Computed values

YGaF$_6$ [Fm$\bar{3}$m, #225] was studied in hybrid DFT (HSE06), where its calculated widest gap near the Fermi level equals 9.029 eV and its calculated gap between filled and empty levels equals 9.029 eV.
A sheet of Sn2S3 was studied in hybrid DFT (HSE06), where its calculated widest gap near the Fermi level equals 1.786 eV and its calculated gap between filled and empty levels equals 1.786 eV.
Within r2SCAN+rVV10, In$_4$Ga$_4$P$_7$As [Cm, #8] is found to have a calculated widest gap near the Fermi level of 1.036 eV and a calculated gap between filled and empty levels of 1.036 eV.
Within hybrid DFT (HSE06), a neutral Sc vacancy (site 1 of 3) in Sc3InGa2N6 [Amm2] (24-atom cell) is found to have a calculated widest gap near the Fermi level of 2.486 eV and a calculated gap between filled and empty levels of 0.000 eV.
B substituting for Al (site 2 of 2) in Ga5Al3Sb8 [Amm2] (1 in 6) was studied in r2SCAN0, where its calculated widest gap near the Fermi level equals 1.604 eV and its calculated gap between filled and empty levels equals 1.604 eV.
Within DFT (r2SCAN), neutral Va$_{\mathrm{Se}}$ (site 4 of 8) in Cd$_5$Zn$_3$Se$_8$ [P3m1, #156] (calculated in a cell of 48 atoms) is found to have a calculated widest gap near the Fermi level of 1.248 eV and a calculated gap between filled and empty levels of 1.248 eV.
K$_{\mathrm{Li}}$ in LiSr$_2$CuO$_4$ [P4/mmm, #123] (1 of 4 replaced) was studied in DFT (r2SCAN), where its calculated widest gap near the Fermi level equals 0.527 eV and its calculated gap between filled and empty levels equals 0.520 eV.
Cs$_2$TeO$_2$F$_4$ [C2/m, #12] was studied in hybrid DFT (HSE06), where its calculated widest gap near the Fermi level equals 5.233 eV and its calculated gap between filled and empty levels equals 5.233 eV.